DFT results

PET-OMat-S (machine-learned potential) gives Sc$_5$TiIn$_2$N$_2$ (I4/mmm) a Hill shear modulus of 81.20 GPa, an E$_{VRH}$ of 195.5 GPa, a highest zone-center phonon frequency of the computed cell of 490.8 cm-1, a formation energy referenced to the Pm$\bar{3}$m phases of Ti$_3$InN and Sc$_3$InN of 18.32 meV/atom, a Poisson's ratio (Voigt–Reuss–Hill average) of 0.204 and a v$_L$ (polycrystal) of 6.560 km s⁻¹.